Computed values

Task: estimate the PBEsol ΔSCF on r2SCAN+rVV10 geometries result for a surface Ir atom (bonded to 9 Ir, and to Hf of the adsorbate; 0.1 Å above the adsorbate-free surface's top heavy atom; one of 2 alike) beside intact adsorbed HfCp(NMe2)3 on bare Ir(111) surface (adsorption density 0.98 nm⁻²) (remark: its lab check passed, but had no case like this; partly dissociated, with a bond stretched by over 18%).
Answer: Ir 4f7/2 binding energy (referenced to the Fermi level, calibrated to one measured line) 60.30 eV and Ir 4f7/2 chemical shift referenced to the substrate's own Ir 4f7/2 line -0.50 eV